Simulation summary

Task: estimate the optB88-vdW//r2SCAN+rVV10 result for the reaction MoO2Cl2 → MoO2Cl* + Cl* at a full inhibitor layer of butanal (bound by butanal → C4H7O* + ½ H2; 4.0 per nm²), less one molecule per cell, on bare W(110) (1.48 nm² cell) (remark: not checked against measurements; an unconfirmed saddle).
Answer: transition-state level, with the zero of energy at the separated reactants -3.60 eV and ΔE‡ (from the adsorbed state) 0.14 eV

Task: estimate the DFT-r2SCAN result for interstitial Li in TiN [Fm-3m].
Answer: Bader charge on Li 0.79 e, Li site moment, m(Li) 0.0 μ_B, Ω_rel 8.1 Å^3, shortest Li-N interatomic distance 1.82 Å and shortest Li-Ti interatomic distance 2.09 Å

Q: What does r2SCAN+rVV10 give for cation-vacancy-compensated O-doped zinc blende Al₀.₈₃Sc₀.₁₇N (O on 12.5% of anion sites, vacancies on 4.17% of cation sites) (stress-free, one quasi-random Al38Sc8N42O6 cell)?
A: The CN_eff(Al) is 4.0, the mean bond length around Al is 1.888 Å, the CN_eff(Sc) is 4.1, the mean bond length around Sc is 2.069 Å, the CN_eff(N) is 3.8 and the mean bond length around N is 1.912 Å.

Q: What does RPBE on rescaled rev-vdW-DF2 geometries give for a single Ti-for-Si substitution 4.9 Å under the mixed Ni–Si termination of NiSi(111) (axes b < a < c) (remark: the same calculation in rev-vdW-DF2 missed its lab check on pure metals)?
A: The reaction energy ΔE for host + Ti(s) → Ti-substituted host + Si(s) is 0.50 eV.

Task: estimate the LAK on r2SCAN geometries result for an O atom (bonded to 1 In, 1 Ga and 1 Zn at 1.88 to 2.09 Å) in a-InGaZnO (In:Ga:Zn = 2:1:1) (defect-free, quenched sample 5) (remark: such values missed their lab check; a learned potential made the glass).
Answer: ¹⁷O NMR quadrupolar coupling parameter C_Q 5.02 MHz

Task: estimate the PBEsol (partly with r2SCAN force constants) + T-matrix and Boltzmann transport result for interstitial B in diamond cubic Si [Fd-3m] (charge +1, no free-carrier scattering, 1e20 defects/cm³) (remark: the same calculation in r2SCAN missed its lab check on dopants that give free carriers; from a small supercell, whose images affect the defect strongly).
Answer: phonon thermal conductivity at 200 K 157 W/(m K), phonon thermal conductivity at 400 K 68.9 W/(m K) and phonon thermal conductivity at 600 K 44.9 W/(m K)

Task: estimate the scalar-relativistic r2SCAN result for a free pair of neutral helium and silver atoms (lowest electronic state found, positive if the Ag end is positive).
Answer: dipole moment with the atoms 0.07 Å apart -0.33 D, dipole moment with the atoms 0.1 Å apart -0.35 D, dipole moment with the atoms 0.125 Å apart -0.39 D, dipole moment with the atoms 0.15 Å apart -0.41 D, dipole moment with the atoms 0.2 Å apart -0.40 D and dipole moment with the atoms 0.25 Å apart -0.37 D

Q: What does transition-state theory on r2SCAN+rVV10 give for the reaction Hf(MeCp)2Me(OMe) → C14H19HfO* + H* (by C-H scission; Hf(MeCp)2Me(OMe) = methoxo(methyl)bis(methylcyclopentadienyl)hafnium) at a full inhibitor layer of trimethoxy(propyl)silane (bound by Si(nPr)(OMe)3 → SiC6H15O3* + ½ H2; 1.9 per nm²), less one molecule per cell, on pristine Ru(0001) (1.57 nm² cell, gas at 10 Pa) (remark: not checked against measurements; an unconfirmed saddle; assumes that the H is carried off; other bonds change too; with estimated vibrations)?
A: The log10 of net reaction events per site per second at 150 °C, disregarding competing reactions is 3.9, the log10 of net reaction events per site per second at 250 °C, disregarding competing reactions is 4.1 and the log10 of net reaction events per site per second at 350 °C, disregarding competing reactions is 4.0.

Task: estimate the ωB97M-V//ωB97X-D3(BJ) result for gaseous SnCl2(SMe2) (name: dichloro(dimethyl sulfide)tin).
Answer: Sn 5p character of the excess-electron orbital in the fragmented anion 88 %, Cl 3p character of the excess-electron orbital in the fragmented anion 9 % and spatial extent (rms radius) of the excess-electron orbital in the fragmented anion 2.1 Å

Task: estimate the PBEsol on r2SCAN geometries result for tin on a tantalum site at a coherent twin boundary (CTB) on (112) in Ta [Im3̄m] (after sliding sideways from the ideal structure) (remark: not checked against measurements).
Answer: E_seg at the site nearest the fault plane, negative for binding -0.087 eV

Q: What does r2SCAN+rVV10//rev-vdW-DF2 give for SiCl₂OH adsorbed on the (110) facet of tetragonal-phase MoSi₂ terminated by molybdenum and silicon (remark: the same calculation in rev-vdW-DF2 missed its lab check; some starts fell apart, so it may be short-lived)?
A: The formation energy relative to H₂O(g), SiH₄(g), HCl(g) and H₂(g) is -3.97 eV.

Q: What does DFT-HSE06 give for O vacancy with added H near the amorphous Al₂O₃/amorphous In₃GaZn₂O₈ interface (0.4 Å into the amorphous Al2O3 from interface 2) (remark: one site in one model; a nearby site is lower; a lower state of another sort isn't counted; includes a wider rearrangement of the stack; a lower structure may be missing; the passivant doesn't stay bonded at the defect; its depth differs with its charge; not checked against measurements)?
A: The Eb(H) at EF = EV of a-In₃GaZn₂O₈ (vs. free H atom, Eb > 0 means bound) is 4.51 eV and the binding energy of H relative to a free H atom (positive if bound), Fermi level at midgap of amorphous In₃GaZn₂O₈ is 3.38 eV.

Task: estimate the HSE06 ΔSCF on r2SCAN+rVV10 geometries result for a C atom (in a molecule with no bond to the surface; bonded to 3 H and C; one of 2 alike) of intact adsorbed acetylacetone (enol) on hydroxylated α-Al2O3(0001), with 15.3 bridging OH per nm² (coverage 0.73 per nm²) (remark: not checked against measurements).
Answer: C 1s binding energy shift relative to C bonded to 3 H and C in gas-phase Hacac (1.50 Å from its heavy neighbor) -1.07 eV

Task: estimate the r2SCAN+rVV10 result for a freestanding (111)-oriented Hf₀.₅Zr₀.₅O₂ thin film 5 cation layers thick, cut from the ferroelectric orthorhombic Pca2_1 phase (polar axis c, Hf and Zr in alternate planes, at -1.5% biaxial strain, bare) (remark: not checked against measurements; the k-mesh can miss a band edge).
Answer: ionisation potential at the positive polar surface 5.22 eV, VBM depth below the vacuum level of the negative polar face 7.38 eV, Eea (positively polarised face) 2.46 eV, electron affinity E_vac − EC on the side with negative bound polarization charge 4.62 eV and calculated E_gap (counting any surface states) 2.76 eV

Task: estimate the rev-vdW-DF2 result for the reaction Mo(OH)N* → MoON* + H* on Mo/N-terminated β-Mo2N(001) (remark: this method missed its lab check).
Answer: activation energy from the adsorbed reactant 1.20 eV

Q: What does PBE0-D3(BJ) give for the gas-phase reaction Pt(vtms)(CO)3 → Pt(CO)3 + SiMe3(vinyl) (vtms: vinyltrimethylsilane) (remark: not checked against measurements)?
A: The enthalpy of bond dissociation at 298 K is 43.7 kJ mol⁻¹ and the entropy of reaction at 298 K and 1 bar is 173 J/(mol K).

Task: estimate the LAK on r2SCAN geometries result for an H atom (of a hydroxyl; nearest O at 1.000 and 1.66 Å; its O has In at 2.19 Å (which has 7 O), In at 2.29 Å (4 O), In at 2.43 Å (5 O)) at interstitial H (charge -1; as a hydroxyl; nearest metals In at 2.5 Å, Zn at 2.6 Å, In at 2.7 Å, In at 2.9 Å and In at 2.9 Å) in amorphous In-Zn oxide (In:Zn = 2:1) (remark: such values missed their lab check, which had only other elements; a learned potential made the glass; it may ionize in a larger cell; metals trap two of the electrons, and in HSE06 such forms are almost never as stable as charge +1; includes a lasting rearrangement of the glass).
Answer: ²H C_Q 0.194 MHz and electric field gradient asymmetry parameter 0.03

Task: estimate the ωB97M-V//r2SCAN+rVV10 result for the ligand transfer F* + AlCl3 → Cl* + AlFCl2, which hands Cl to a top Al atom (originally bonded to 5 F) on 5-fold site of α-AlF₃(011̄2) (1.92 nm² cell) (remark: not checked against measurements; the ligand ends on another atom).
Answer: reaction energy from the separated reactants to the separated products 0.08 eV

Task: estimate the DD-PBE0 result for interstitial O in non-crystalline InGaZnO₄ (at a site where it rests at charge 0 as a peroxide ion, with O bonded to In at 2.16 Å, In at 2.40 Å, and O bonded to Ga at 1.86 Å, In at 2.24 Å, Fermi level at the conduction band minimum, against ½O2) (remark: a learned potential made the glass; not checked against measurements, and a related check on crystals missed; one site in one model).
Answer: E_form, charge state 0 1.01 eV and E_form, charge state -2 -2.36 eV

Task: estimate the r2SCAN-D4//ωB97X-D3(BJ) result for dissociative ionization of gaseous WO₂H into WO₂ + H⁺ + 2 e⁻ by electron impact (remark: not checked against measurements).
Answer: thermochemical threshold at 0 K 16.94 eV

Q: What does PBEsol on r2SCAN geometries give for the model's 2 Mo atoms bonded to six Mo and two O in the electrode in a stack of Mo(110)/a-Al₂O₃/Mo(110) (remark: atoms' shifts narrowly missed their lab check; one small model of the interface; the stack has a lower, rebuilt form)?
A: The initial-state ⟨ΔEB⟩ of Mo 3d referenced to the mean line inside the electrode is 0.22 eV, the minimum Mo 3d initial-state CLS with respect to the average line position in the electrode interior is 0.16 eV and the highest molybdenum 3d core-level binding-energy shift (initial state) from the average over the interior of the electrode is 0.29 eV.

Task: estimate the RPBE result for Al₆Re [Cmcm].
Answer: unit-cell parameter a 7.6765 Å, b 6.6604 Å and cell length c 9.1184 Å

Q: What does DFT-HSE06 give for the point defect Cu_Y in cubic Y₂O₃ [Ia3̄] (in its lowest form at each charge) (remark: not checked against measurements)?
A: The (1-/2-) thermodynamic transition level above the valence band edge is 3.52 eV, the pressure coefficient of the (-1/-2) charge transition level with respect to the valence band edge is 52 meV/GPa and the pressure dependence of the (-1/-2) level depth below EC, d(EC − ET)/dP is -23 meV/GPa.

Task: estimate the r2SCAN-D4//PBE0-D3(BJ) result for the gas-phase reaction [Be(NMe2)2]2 → 2 Be(NMe2)2 (remark: not checked against measurements).
Answer: ΔH_diss at 298 K 225.5 kJ mol⁻¹